Compound & Symmetry & System & Functional & Result & experiment \\
\hline
fluorite CaF₂ & - & - & DFT-LDA & lowest optical-branch frequency at the BZ center (negative for an imaginary mode) 282.8 cm^-1; average electronic part of the relative permittivity 2.359; directionally averaged long-wavelength refractive index 1.536; ne − no 0.000 & electronic permittivity 2.04, refractive index 1.434 (fluorspar, at 589 nm); CaF2 (Fm-3m): size of the birefringence 0.0025 (evaporated film, from columnar microstructure, optic axis normal to film) \\
orthorhombic Ag₂CuSn & Pmm2 & +1.6% biaxial strain in the (001) plane & PET-OMAD-S (machine-learned potential) & energy relative to the unstrained structure 2.813 meV per atom; mean in-plane normal stress in the tension-positive convention 1.587 GPa & - \\
In3Ga3N4As2 & P3m1 & +2.25% uniaxial strain along [0001] & PET-MAD-S 1.6 (machine-learned potential) & mean atomic volume 17 A^3/atom & - \\
hexagonal Zr₅Ge₃ & P6₃/mcm & +1% uniaxial strain along [0001] & GGA-PBE & mean atomic volume 20 A^3/atom & - \\